Simulation summary

| Crystal | Space group | Theory | Result |
|---|---|---|---|
| tetragonal Ca2Pt4Ga3Ge | P-4m2 | r²SCAN | ⟨V_Bader⟩(Ca) 13.5 Å^3; ⟨V_Bader⟩(Pt) 24.9 Å^3; ⟨V_Bader⟩(Ga) 14.4 Å^3; ⟨V_Bader⟩(Ge) 16.2 Å^3 |
| orthorhombic BaSrYCu4O8 | Amm2 | r²SCAN | ⟨V_Bader⟩(Ba) 21.9 Å^3; ⟨V_Bader⟩(Sr) 16.9 Å^3; ⟨V_Bader⟩(Y) 11.8 Å^3; ⟨V_Bader⟩(Cu) 11.0 Å^3; ⟨V_Bader⟩(O) 12.7 Å^3 |
| tetragonal CoRuS2 | P-4m2 | r2SCAN+rVV10 | ⟨V_Bader⟩(Co) 11.1 Å^3; ⟨V_Bader⟩(Ru) 15.4 Å^3; ⟨V_Bader⟩(S) 20.4 Å^3 |
| orthorhombic Mg3CuAu2 | Cmmm | r²SCAN | ⟨V_Bader⟩(Mg) 5.7 Å^3; ⟨V_Bader⟩(Cu) 23.2 Å^3; ⟨V_Bader⟩(Au) 30.1 Å^3 |
| orthorhombic MgNi2In2 | Pmmn | r²SCAN | ⟨V_Bader⟩(Mg) 6.0 Å^3; ⟨V_Bader⟩(Ni) 18.1 Å^3; ⟨V_Bader⟩(In) 22.0 Å^3 |
| triclinic (H3O)(HF)3F | P-1 | r2SCAN+rVV10 | ⟨V_Bader⟩(O) 16.2 Å^3; ⟨V_Bader⟩(H) 1.0 Å^3; ⟨V_Bader⟩(F) 16.1 Å^3 |
| Y6InSi2Se3 | C2/m | r2SCAN+rVV10 | ⟨V_Bader⟩(Y) 16.4 Å^3; ⟨V_Bader⟩(In) 36.9 Å^3; ⟨V_Bader⟩(Si) 34.6 Å^3; ⟨V_Bader⟩(Se) 32.4 Å^3 |
| monoclinic MnCu6Ge2 | C2/m | r²SCAN | ⟨V_Bader⟩(Mn) 11.0 Å^3; ⟨V_Bader⟩(Cu) 12.3 Å^3; ⟨V_Bader⟩(Ge) 16.3 Å^3 |
| beta-PaH3 | Pm-3n | r²SCAN | ⟨V_Bader⟩(Pa) 19.2 Å^3; ⟨V_Bader⟩(H) 6.2 Å^3 |
| orthorhombic FrHCl2 | Immm | r2SCAN+rVV10 | ⟨V_Bader⟩(Fr) 43.1 Å^3; ⟨V_Bader⟩(H) 2.7 Å^3; ⟨V_Bader⟩(Cl) 36.6 Å^3 |
| Sr4Ti3Nb2O15 | R-3m | r²SCAN | ⟨V_Bader⟩(Sr) 15.6 Å^3; ⟨V_Bader⟩(Ti) 6.7 Å^3; ⟨V_Bader⟩(Nb) 8.7 Å^3; ⟨V_Bader⟩(O) 13.4 Å^3 |
| CrPd14Au | P4/mmm | r²SCAN | ⟨V_Bader⟩(Cr) 10.7 Å^3; ⟨V_Bader⟩(Pd) 15.2 Å^3; ⟨V_Bader⟩(Au) 16.8 Å^3 |